Calculated properties

Task: estimate the r²SCANh result for stannite-type copper zinc germanium sulfide.
Answer: static dielectric constant 9

Task: estimate the r²SCAN+rVV10 result for a (110)-oriented surface of AgBSe₂ in I-42d.
Answer: ionization energy 5.6 eV

Task: estimate the r²SCAN, with independent particles result for Ba3Ag3In in Cmcm.
Answer: film's extinction coefficient k at 193 nm 1.32 and film's refractive index n at 193 nm 0.89

Q: What does DFT-r2SCAN give for TiNbCu in P4/nmm?
A: The mean ε2 of the transitions between bands from 800 to 2500 nm is 38.3, the mean absorption of a small sphere in water from 700 to 1350 nm is 3.83 μm² per μm³ and the mean absorption of a small sphere in water from 400 to 700 nm is 12.7 μm² per μm³.